First-principles data

With DFT-PBE, we obtain for a neutral Ga interstitial in CuPt-ordered Ga2PAs (R3m) (28-atom cell, from the pure elements) (remark: doubtful) a formation energy E_f of 2.97 eV.